Simulation summary

According to r2SCAN, MnPd3Ni4 (space group I4/mmm) has a bulk modulus B0 of 183 GPa.

According to HISS+SOC, Pd2AuTe6 (space group P-31m) has a calculated E_gap of 0.00 eV.

At the LDA level, Ba2Pd2TeSeO12 (space group C2) (cell parameters taken from Ca2Pd2TeSeO12) shows a calculated lowest direct bandgap of 1.644 eV.

At the PET-OMat-S (machine-learned potential) level, Hf3CuCo2 (space group P-3m1) shows a lowest Γ-point phonon frequency excluding acoustic modes (imaginary reported as negative) of 53.13 cm^-1.

According to PBEsol, FeCo8 (space group I4/mmm) (-1% strain applied along the [100] axis) has a lattice constant c of 3.488 angstrom, a calculated density of 9.317 g/cm³, an average nearest-neighbor distance ⟨dNN⟩ of 2.419 angstrom, a distance from cobalt to the closest atom in its first coordination shell of 2.403 angstrom, a d_max from Co to its first coordination shell of 2.496 angstrom and an average lateral strain of 0.295 %.

At the HSE06+D3 level, He (space group Fm-3m) (at 4 GPa) (remark: doubtful: two programs disagree under rVV10) shows an a of 3.232 angstrom, an average nearest-neighbor distance ⟨dNN⟩ of 2.285 angstrom and an average He-site bond length (12 nearest neighbors) of 2.285 angstrom.

At the vdW-DF-C09 level, Al6P4SbAs (space group C222) shows an atomic volume of 22.6 Å³/atom.

According to HSE06, SrCF (space group C2/m) has a θD^el of 281.1 K.

According to r2SCAN, TiNb11 (space group Immm) has a d_max from Ti to its first coordination shell of 2.871 angstrom.

According to RPA@r²SCAN, BeGa2SiN4 (space group I-42m) has a formation energy from the elements of -0.94 eV per atom.

According to TASK, IrAsTe (space group Pca21) has a hole conductivity effective mass (directional harmonic mean) of 0.322 m₀ and a median optical excitation energy of 4.199 eV.

At the MACE-MPA-0 (machine-learned potential) level, LaMnIrP2 (space group F222) shows a formation energy from the elements of -0.98 eV per atom.

At the PBEsol level, TaNbRu4 (space group P-3m1) shows an electronic DOS in a window of about ±0.4 eV centered on the Fermi energy of 0.979 states/eV per atom.

At the SevenNet-0 (machine-learned potential) level, Y4GeSe3 (space group P2/c) shows a bulk modulus B0 of 74 GPa.

At the HSE06 level, Au2SnSb2 (space group R-3m) (biaxially strained by +1.5% in the (0001) plane) shows an electronic DOS in a window of about ±0.2 eV centered on the Fermi energy of 0.400 states/eV per atom, a strain energy per atom of 1.815 meV per atom and an average in-plane stress (tensile positive) of 0.772 GPa.

According to LDA, chalcopyrite cadmium tin phosphide (space group I-42d) has a hole conductivity effective mass (directional harmonic mean) of 0.075 m₀.

According to r2SCAN, V3SeS (space group Cmcm) (remark: doubtful: it includes the strain energy of another functional's geometry) has a formation energy from the elements of -0.71 eV per atom.

At the EV93 level, Ca3CdS4 (space group Pmmm) shows a photon energy at which the absorption coefficient reaches 10 μm⁻¹ of 3.559 eV, a reflectivity at 589 nm of 18.13 %, a n at 589 nm of 2.483, an extinction coefficient k at 589 nm of 0.000, a n at 193 nm of 2.328 and an extinction coefficient k at 193 nm of 1.733.

At the LDA level, Rh3Co (space group P6_3/mmc) shows an electronic DOS in a window of about ±0.2 eV centered on the Fermi energy of 1.520 states/eV per atom, a spin polarisation of the electronic states near the Fermi level of 16.48 % and a largest local magnetic moment (spin contribution) of 1.774 μ_B.

According to LDA, CoNi2Ga (space group P4/mmm) has an electronic DOS in a window of about ±0.2 eV centered on the Fermi energy of 1.143 states/eV per atom, a mean Fermi velocity ⟨vF⟩ of 2.136 10⁵ m/s, a spin polarisation of the electronic states near the Fermi level of -49.70 %, a largest local magnetic moment (spin contribution) of 1.062 μ_B, a magnetocrystalline anisotropy K per atom (K > 0 for an easy axis) of 0.061 meV per atom and an E_MCA/V (easy axis positive) of 0.914 MJ/m³.

According to HSE06, potassium hexafluoroiridate(V) (space group R-3m) has a total magnetic moment per atom of 0.25 Bohr magnetons per atom.

At the HSE06 level, ScTi2AlO6 (space group R3) (cell parameters taken from ScTi2VO6) shows a total magnetic moment per atom of 0.20 Bohr magnetons per atom.

According to optB88-vdW, Nb4Mn4Ru4Al3Ga (space group P-43m) (remark: doubtful: it includes the strain energy of another functional's geometry) has a formation energy from the elements of -0.39 eV per atom.

At the HSE06 level, cesium hexabromotantalate(V) (space group C2/m) shows a calculated density of 3.932 g/cm³, an average nearest-neighbor distance ⟨dNN⟩ of 2.678 angstrom, an a of 11.23 angstrom, a unit-cell edge length b of 8.105 angstrom, a lattice constant c of 9.086 angstrom and a cell angle beta (conventional cell) of 125.9 deg.